Computed values

- Si, nitrogen-oxygen pair (N_Si–O_i), charge -1, C1 symmetry, local vibrational mode: the 3rd highest of 4: HSE06 at r2SCAN's lattice harmonic wavenumber (64-site cell, one k-point) 711 cm-1
- α-quartz SiO2 in P3_221, carbon-carbon pair (CO–CSi), charge 0, C1 symmetry, local vibrational mode: the highest of 3, shared by the defect's C and C: PBEsol at r2SCAN's lattice (remark: its lab check passed, but had no case like this) harmonic wavenumber 1607 cm-1
- β-Si3N4(0001) with 6.0 NH2/nm² and 6.0 NH/nm², band of the antisymmetric C-H stretch of CH3 bonded to N (2 modes per cell) at the reacting site after the step N-H* + SiMe3(NMe2) → N-SiMe2(NMe2)* + CH4, A_cell = 1.5 nm²: DFT (PBEsol) (remark: such values missed their lab check in r2SCAN+rVV10; the product may have lower forms) harmonic wavenumber (intensity-weighted mean) 3022 cm-1
- HfO2(-111) (monoclinic, clean surface), gain peak (mostly the C-H stretch of CH3 bonded to N; the higher in wavenumber of 2 such) in the infrared difference spectrum (after less before, reacting groups only, field normal to the surface, 20 cm-1 line width) of the step SiMe3(NMe2) → SiMe3* + NMe2*, A_cell = 1.3 nm²: r2SCAN+rVV10 (remark: such values missed their lab check in r2SCAN+rVV10; the product may have lower forms) harmonic wavenumber 3002 cm-1